Calculated properties

At the DFT-r2SCAN level, the (110) surface of Ta11V4 (P42/mnm) shows a surface formation energy of 2.84 J/m^2.
According to DFT-r2SCAN, Ca2Fe7O11 (#12) (remark: without LO-TO splitting) has a highest-frequency Γ mode without LO–TO splitting of 677 cm-1.